Calculated properties

Formula, System, Method, Remark, Principal ⁶⁹Ga hyperfine value (smallest in size) [MHz], Principal ⁶⁹Ga hyperfine value (middle in size) [MHz], Principal ⁶⁹Ga hyperfine value (largest in size) [MHz]
gallium nitride, "Sb dopant on a N site, charge +1, spin 1/2, about C1 symmetry, nucleus: Ga with 4 N at 1.92 to 1.95 Å, 4.98 Å from the atom with the most spin", DFT-HSE06, the isotropic part lacks core polarization, 12.6, 13.1, 23.3
beta-gallium oxide, "Ga vacancy, charge -2, spin 1/2, on the Ga site with 4 O at a mean 1.84 Å, about Cs symmetry, nucleus: Ga with 6 O at 1.92 to 2.05 Å, part of the defect, 3.64 Å from the atom with the most spin", DFT-HSE06, the state is in doubt; the isotropic part lacks core polarization, -0.53, -1.72, -1.77